With r2SCAN+rVV10, we obtain for cubic K2Sn2O3 a density of 4.26 g/cm³ and a cohesive energy of 4.11 eV/atom. Experiment gives K2Sn2O3 (rhombohedral, R-3m) a density of 3.98 g/cm³.